Calculated properties

Formula & Symmetry & System & Functional & Remark & Result \\
\hline
monoclinic HfO2 & P21/c & Sn on Hf's site next to interstitial Cu, charge 0, spin 1/2, about C1 symmetry, nucleus: O with 2 Hf at 2.02 to 2.12 Å and 1 Sn at 2.17 Å, 2.17 Å from the atom with the most spin & PBEsol on HSE06 geometries & this charge is never the stable one & isotropic hyperfine parameter a for ¹⁷O -78.1 MHz; axial component of the ¹⁷O hyperfine tensor, (A∥ − A$_{iso}$)/2 -11.8 MHz; C$_{Q}$(¹⁷O) -1.88 MHz; spin-up minus spin-down electron count in the atom's Voronoi cell 0.081 electrons \\
ordered Hf$_{0.5}$Zr$_{0.5}$O$_{2}$ & No. 7 & substitutional Al impurity at the Zr site adjacent to a substitutional Al impurity at the Hf site, polar orthorhombic phase, Hf and Zr in alternate (001) planes, charge -1, spin 1/2, about C1 symmetry, nucleus: O with 1 Al at 1.95 Å, 1 Hf at 2.04 Å and 1 Zr at 2.17 Å, 2.46 Å from the atom with the most spin & HSE & this charge is never the stable one & isotropic hyperfine parameter a for ¹⁷O -19.4 MHz; axial component of the ¹⁷O hyperfine tensor, (A∥ − A$_{iso}$)/2 -16.6 MHz; C$_{Q}$(¹⁷O) -1.25 MHz; EFG asymmetry parameter η 0.38; spin-up minus spin-down electron count in the atom's Voronoi cell 0.096 electrons; s-projected spin magnetization within the atom's PAW sphere 0.003 electrons \\
monoclinic ZrO2 & P21/c & Mn on Zr's site, charge 0, spin 3/2, about C1 symmetry, nucleus: O with 1 Mn at 1.93 Å and 2 Zr at 2.18 to 2.21 Å, 1.93 Å from the atom with the most spin & r²SCAN on HSE06 geometries & in a test radical the isotropic part was over 25% off the all-electron value & isotropic hyperfine parameter a for ¹⁷O -0.53 MHz; axial component of the ¹⁷O hyperfine tensor, (A∥ − A$_{iso}$)/2 4.10 MHz \\
HfSiO$_{4}$ (hafnium(IV) silicate) & No. 141 & substitutional P impurity at the Si site adjacent to a substitutional La impurity at the Hf site, charge +1, spin 1/2, about C2v symmetry, nucleus: O with 1 Si at 1.62 Å, 1 Hf at 2.15 Å and 1 La at 2.43 Å, with the most spin, mean of 2 alike & r²SCAN on HSE06 geometries & not a gapped ground state in this method; in a test radical the isotropic part was over 25% off the all-electron value & isotropic hyperfine parameter a for ¹⁷O -12.8 MHz; axial component of the ¹⁷O hyperfine tensor, (A∥ − A$_{iso}$)/2 -17.6 MHz \\
rock-salt magnesium monoxide & - & substitutional Co impurity at the Mg site, charge +2, spin 1/2, about D3d symmetry, nucleus: O with 6 Mg at 2.09 to 2.12 Å, 3.62 Å from the atom with the most spin, mean of 2 alike & DD-PBE0 on HSE06 geometries & - & isotropic hyperfine parameter a for ¹⁷O -1.26 MHz; axial component of the ¹⁷O hyperfine tensor, (A∥ − A$_{iso}$)/2 -0.52 MHz; C$_{Q}$(¹⁷O) -0.07 MHz; spin-up minus spin-down electron count in the atom's Voronoi cell 0.002 electrons \\
alpha-quartz GeO2 & P3121 & vacancy of Ge next to interstitial H, charge 0, spin 1/2, about C1 symmetry, nucleus: O with 1 Ge at 1.78 Å, with the most spin & r²SCAN on HSE06 geometries & in a test radical the isotropic part was over 25% off the all-electron value & isotropic hyperfine parameter a for ¹⁷O -95.9 MHz; axial component of the ¹⁷O hyperfine tensor, (A∥ − A$_{iso}$)/2 -137 MHz \\
α-Al2O3 & R-3c & Ca on Al's site next to Zn on Al's site, charge -1, spin 1/2, about C1 symmetry, nucleus: O with 2 Al at 1.84 to 1.90 Å, 1 Zn at 2.04 Å and 1 Ca at 2.12 Å, 2.2 Å from the atom with the most spin & DD-PBE0 on HSE06 geometries & - & isotropic hyperfine parameter a for ¹⁷O -75.6 MHz; axial component of the ¹⁷O hyperfine tensor, (A∥ − A$_{iso}$)/2 -72.0 MHz; C$_{Q}$(¹⁷O) -7.28 MHz; spin-up minus spin-down electron count in the atom's Voronoi cell 0.435 electrons \\
alpha-quartz SiO2 & P3221 & Zr on Si's site next to interstitial K, charge 0, spin 1/2, about C1 symmetry, nucleus: O with 2 Si at 1.62 Å, 3.31 Å from the atom with the most spin & PBEsol on HSE06 geometries & this charge is never the stable one & isotropic hyperfine parameter a for ¹⁷O -26.0 MHz; axial component of the ¹⁷O hyperfine tensor, (A∥ − A$_{iso}$)/2 -0.58 MHz; C$_{Q}$(¹⁷O) -5.05 MHz; spin-up minus spin-down electron count in the atom's Voronoi cell 0.019 electrons \\
monoclinic gallium sesquioxide & - & substitutional S impurity at the O site adjacent to a substitutional Li impurity at the Ga site, charge -1, spin 1/2, on the Ga site with 4 O at a mean 1.84 Å and the O site with 3 Ga at a mean 1.91 Å, about Cs symmetry, nucleus: O with 3 Ga at 1.83 to 1.95 Å, 2.96 Å from the atom with the most spin, mean of 2 alike & HSE & this charge is never the stable one & isotropic hyperfine parameter a for ¹⁷O -8.41 MHz; axial component of the ¹⁷O hyperfine tensor, (A∥ − A$_{iso}$)/2 -4.02 MHz; C$_{Q}$(¹⁷O) 5.66 MHz; EFG asymmetry parameter η 0.43; spin-up minus spin-down electron count in the atom's Voronoi cell 0.023 electrons; s-projected spin magnetization within the atom's PAW sphere 0.001 electrons \\
rutile (titanium(IV) oxide) & - & substitutional Pd impurity at the Ti site, charge +1, spin 1/2, about C1 symmetry, nucleus: O with 3 Ti at 1.92 to 2.05 Å, 2.76 Å from the atom with the most spin, mean of 2 alike & r²SCAN on HSE06 geometries & a lower, rearranged state exists; in a test radical the isotropic part was over 25% off the all-electron value & isotropic hyperfine parameter a for ¹⁷O -4.04 MHz; axial component of the ¹⁷O hyperfine tensor, (A∥ − A$_{iso}$)/2 -4.72 MHz \\
hexagonal La2O3 & P-3m1 & Co on La's site, charge +3, spin 5/2, about Cs symmetry, nucleus: O with 1 Co at 1.80 Å and 3 La at 2.59 to 2.75 Å, 1.8 Å from the atom with the most spin, mean of 2 alike & DD-PBE0 on HSE06 geometries & a lower, rearranged state exists & isotropic hyperfine parameter a for ¹⁷O -13.6 MHz; axial component of the ¹⁷O hyperfine tensor, (A∥ − A$_{iso}$)/2 2.33 MHz; C$_{Q}$(¹⁷O) 2.09 MHz; spin-up minus spin-down electron count in the atom's Voronoi cell 0.441 electrons \\